According to DFT (PBEsol), tetragonal Rh₄V₃Ta (space group I4/mmm, #139) has a bulk modulus B_0 of 257 GPa. According to PET-MAD-S 1.6 (machine-learned potential), monoclinic InYF₄ (space group C2/c, #15) has a bulk modulus B_0 of 17 GPa. According to SevenNet-0 (machine-learned potential), TiV3C2 (space group P3m1) has a bulk modulus B_0 of 163 GPa. At the DFT-LDA level, VRuIrGa (space group F-43m) shows a bulk modulus B_0 of 279 GPa. At the PET-OMAD-S (machine-learned potential) level, trigonal Ca₃Se₂Te (space group P3̄m1, #164) shows a bulk modulus B_0 of 45 GPa. At the MACE-MPA-0 (machine-learned potential) level, rhombohedral Al₄InPSb₄ (space group R3m, #160) shows a bulk modulus B_0 of 52 GPa. At the PET-OMAD-S (machine-learned potential) level, CdAgCu (space group I4mm) (remark: doubtful: it relaxed to a cell whose proportions differ from the given one's by over 8%) shows a bulk modulus B_0 of 104 GPa. At the B3LYP level, monoclinic Sr₃BaAsSe₂I (space group Pm, #6) shows a bulk modulus B_0 of 33 GPa. At the PET-OMat-S (machine-learned potential) level, tetragonal GaAg₂Y₃ (space group P4/mmm, #123) shows a bulk modulus B_0 of 64 GPa. According to PET-OMAD-S (machine-learned potential), trigonal Zn₃Hg₃Se₅Te (space group P3m1, #156) has a bulk modulus B_0 of 53 GPa. At the DFT (PBEsol) level, tetragonal NiTi₂Si₂ (space group P4/mbm, #127) shows a bulk modulus B_0 of 172 GPa. According to DFT (PBEsol), orthorhombic PdOsLa₂ (space group Amm2, #38) (remark: doubtful: it relaxed to a cell whose proportions differ from the given one's by over 8%) has a bulk modulus B_0 of 83 GPa. At the HSE06 hybrid DFT level, TiOs2Sn (space group Fm-3m) shows a bulk modulus B_0 of 267 GPa. At the MACE-MPA-0 (machine-learned potential) level, triclinic InBi₂AsTa₄O₁₆ (space group P1, #1) shows a bulk modulus B_0 of 93 GPa. According to r2SCAN meta-GGA, monoclinic PbCdSe₂ (space group C2/m, #12) has a bulk modulus B_0 of 57 GPa. At the PET-MAD-S 1.6 (machine-learned potential) level, TiMo2Ru (space group Immm) shows a bulk modulus B_0 of 172 GPa. According to DFT (PBEsol), rhombohedral Cu₄SiP (space group R3̄m, #166) has a bulk modulus B_0 of 137 GPa. According to PET-OMat-S (machine-learned potential), orthorhombic PdZnTi₄ (space group Cmmm, #65) has a bulk modulus B_0 of 115 GPa. At the DFT (PBEsol) level, rhombohedral Au₂GaSb (space group R3̄m, #166) shows a bulk modulus B_0 of 98 GPa. According to DFT (PBEsol), SrCu4Ag (space group F-43m) has a bulk modulus B_0 of 93 GPa. At the DFT (PBEsol) level, trigonal SnNi₂MnSc₂ (space group P3̄m1, #164) shows a bulk modulus B_0 of 85 GPa. At the HSE06 hybrid DFT level, cubic AlGaPdRu (space group F4̄3m, #216) shows a bulk modulus B_0 of 201 GPa. At the DFT (PBEsol) level, Mg2CdZnO4 (space group P4mm) shows a bulk modulus B_0 of 155 GPa. According to DFT (PBEsol), monoclinic GaAlLi₂I₈ (space group C2, #5) (remark: doubtful: it relaxed to a cell whose proportions differ from the given one's by over 8%) has a bulk modulus B_0 of 6 GPa.